Simulation summary

Calculations on a neutral Si vacancy in olivine-type Mn2SiS4 (Pnma) with r2SCAN meta-GGA yield a change of the net moment by a vacancy of 3.22 μB. With r2SCAN+U, we obtain for a neutral O vacancy in FeAlTiO5 (Cmc21) a change of the net moment by a vacancy of 2 μB. Calculations on a v_O (q = 0) center in In1 O5 V2 (Cmcm) with r2SCAN meta-GGA yield a change of the net moment by a vacancy of 0.00 μB. With r2SCAN meta-GGA, we obtain for a V_Ga (q = 0) center in Ga16 Nd4 Pt3 (P4/mmm) (remark: 4f moments left out) a change of the net moment by a vacancy of 0.00 μB. Calculations on a V_Ba (q = 0) center in Ba2 Ge1 Pd2 (Fdd2) with r2SCAN+rVV10 yield a change of the net moment by a vacancy of 0.00 μB. Calculations on a V_N (q = 0) center in N1 Pt1 Ti3 (R3̄c) with r2SCAN meta-GGA yield a change of the net moment by a vacancy of 1.87 μB. With r2SCAN meta-GGA, we obtain for a neutral Ta vacancy in TaFeSi2 (Immm) a change of the net moment by a vacancy of 0.10 μB. Calculations on a neutral O vacancy in Zn2FeCr3O8 (R-3m) with r2SCAN+U yield a change of the net moment by a vacancy of 0.00 μB. Calculations on a V_O (q = 0) center in In1 Mn1 O3 (P6₃/mmc) with r2SCAN meta-GGA yield a change of the net moment by a vacancy of 0.00 μB. Calculations on a V_Cd (q = 0) center in Ag1 Cd1 Ga1 Te3 (I4̄2d) with r2SCAN+rVV10 yield a change of the net moment by a vacancy of 0.00 μB. Calculations on a V_Ga (q = 0) center in Ga2 Mg1 Te4 (I4̄) with r2SCAN+rVV10 yield a change of the net moment by a vacancy of 1 μB. With r2SCAN+rVV10, we obtain for a V_Sb (q = 0) center in Al2 Ca5 Sb6 (Pbam) a change of the net moment by a vacancy of 1 μB. With r2SCAN meta-GGA, we obtain for a V_N (q = 0) center in Cd1 Ga1 N1 O1 (Pca2₁) a change of the net moment by a vacancy of 0.00 μB. With HSE06 hybrid DFT, we obtain for a neutral S vacancy in Mg2CdZn2S5 (I-4m2) a change of the net moment by a vacancy of 0.00 μB. With r2SCAN meta-GGA, we obtain for a neutral N vacancy in In2GaN3 (Cmc21) a change of the net moment by a vacancy of 0.00 μB. With r2SCAN meta-GGA, we obtain for a neutral Cu vacancy in Er4CuS3 (Cmmm) (remark: 4f moments left out) a change of the net moment by a vacancy of 0.00 μB. With r2SCAN meta-GGA, we obtain for a V_Mn (q = 0) center in Ge1 Mn1 Nb1 (P6̄2m) a change of the net moment by a vacancy of 2.43 μB. With r2SCAN meta-GGA, we obtain for a V_O (q = 0) center in Mn7 O14 Si3 (P2₁) a change of the net moment by a vacancy of 0.00 μB. With r2SCAN meta-GGA, we obtain for a V_O (q = 0) center in double perovskite Ca₂MgIrO₆ a change of the net moment by a vacancy of 1.19 μB. Calculations on a V_N (q = 0) center in N1 Zn3 Zr3 (Fd3̄m) with DFT (PBEsol) yield a change of the net moment by a vacancy of 0.00 μB. Calculations on a V_Fe (q = 0) center in Ca2 Fe1 O4 (Cmce) with r2SCAN+U yield a change of the net moment by a vacancy of -8 μB. Calculations on a V_Zn (q = 0) center in Ca2 Ni7 P3 Zn1 (I4̄m2) with r2SCAN meta-GGA yield a change of the net moment by a vacancy of 0.00 μB. With r2SCAN+rVV10, we obtain for a neutral Te vacancy in CaSb2Te4 (R-3m) a change of the net moment by a vacancy of 0.00 μB. With r2SCAN meta-GGA, we obtain for a V_N (q = 0) center in Mg1 N2 Ti1 (I4̄2d) a change of the net moment by a vacancy of 0.00 μB.